DFT results

## Y2Sc4InN7 (C2/m), neutral vacancy on the Y sublattice (V_Y), pure-element reservoirs, 42-atom supercell
HSE06 results
remark: doubtful: it includes the strain energy of another functional's geometry
energy of formation: 10.83 eV

## BaNi2Ge (R-3m), Ag-for-Ni substitution (Ag_Ni), 1/16 substitution
HSE06 results
density of states N(E) averaged over approximately EF ± 0.4 eV: 0.497 states/eV per atom

## Zr2AgAl (P4/mmm), Zn-for-Al substitution (Zn_Al), 1/8 substitution
GGA-PBEsol results
density of states N(E) averaged over approximately EF ± 0.4 eV: 0.749 states/eV per atom

## Hf3MnIr2 (P4/mmm), (110)-oriented surface, 4.6 Å thick film
r²SCAN results
E_vac − EF: 4.10 eV